{"compound": "Al3Ga2P3As2", "space_group": "Cm", "system": "neutral Ga vacancy (V_Ga) (next to 2 As and 2 P), 30-atom supercell, elemental reference states", "method": "PBE+D3(BJ)", "remark": "doubtful: it includes the strain energy of another functional's geometry", "defect formation energy [eV]": 4.22}
{"compound": "HgZn5Se6", "space_group": "Pm", "system": "neutral Zn vacancy (site 1 of 5), 24-atom cell", "method": "DFT-LDA", "calculated max. energy gap near EF [eV]": 0.676, "calculated highest occupied to lowest unoccupied eigenvalue gap [eV]": 0.000}
{"compound": "HfTiO4", "space_group": "P2/c", "system": "(001) surface, 5.1 Å film", "method": "HSE06 hybrid DFT", "E_vac − E_VBM [eV]": 7.14}
{"compound": "In2AlP3", "space_group": "Imm2", "system": "(100) surface, 8.1 Å film", "method": "HSE06@PBE", "electron affinity (EA) [eV]": 3.74}
{"compound": "ε-Fe2N-type ditungsten carbide", "system": "N dopant on a C site (N_C) (site 2 of 2), 1/9 substitution", "method": "GGA-PBE", "DOS within ~0.4 eV of EF [states/eV per atom]": 0.574}
{"compound": "CdPb2Cl6", "space_group": "P-31m", "method": "DFT-LDA", "V/N [Å³ per atom]": 26.6}
{"compound": "AlGa7SbP2As5", "space_group": "Pm", "method": "HSE06@PBE", "calculated electronic band gap [eV]": 1.01}
{"compound": "Al2NiCoMn2Si2", "space_group": "P-4m2", "method": "GGA-PBE", "calculated electronic band gap [eV]": 0.00}